Calculated properties

| Crystal | Symmetry | System | Functional | Remark | Result |
|---|---|---|---|---|---|
| ZrIr6Al | P4/mmm | +2% uniaxial strain along [001] | WC | - | density of states within about 0.2 eV of the Fermi level 0.882 states/eV per atom |
| Ni3Ag2Cu2 | C2/m | - | DFT-HSE06 | doubtful: it relaxed to a cell whose proportions differ from the given one's by over 8% | density of states within about 0.2 eV of the Fermi level 0.263 states/eV per atom; spin polarisation near the Fermi level -14.48 %; largest spin moment on one atom 0.984 μB |
| BaIr2Tl5 | Immm | at 3 GPa | DFT-PBEsol | - | density of states within about 0.2 eV of the Fermi level 0.444 states/eV per atom |
| Nb2Ir3Co3 | P-6m2 | - | mTASK | - | density of states within about 0.2 eV of the Fermi level 0.821 states/eV per atom; spin polarisation near the Fermi level -62.06 %; largest spin moment on one atom 1.764 μB |